Simulation summary

Zn2GaAl (Pmma) by DFT-LDA (remark: doubtful: it includes the strain energy of another functional's geometry) → formation energy 0.03 eV per atom
monoclinic SrGe3Te4 (Pm) by DFT (PBEsol) → formation energy -0.45 eV per atom
monoclinic ZnPtAg3 (Cm) by r2SCAN meta-GGA → formation energy -0.07 eV per atom
hexagonal La3CuSnSe7 (P63) by DFT (PBEsol) → formation energy -1.42 eV per atom
hexagonal LaRuZn (P-62m) by r2SCAN meta-GGA → formation energy -0.27 eV per atom
rhombohedral Cs2LuScSe4 (R-3m) by HSE06 hybrid DFT → formation energy -1.83 eV per atom
tetragonal HfMnAg (I4mm) by MS-PBEl → formation energy -0.02 eV per atom
tetragonal HfPd9Sn2 (P4/mmm) by r2SCAN meta-GGA → formation energy -0.64 eV per atom